Simulation summary

Formula & System & Functional & Average distance between the defect N atom and 2 neighboring W atoms [Å] \\
\hline
2H-tungsten(IV) selenide & $\mathrm{Ta_{W}}$-$\mathrm{N_{Se}}$ pair, 2H phase, experimental lattice parameters, 0 charge state, Cs symmetry & RPBE & 2.004 \\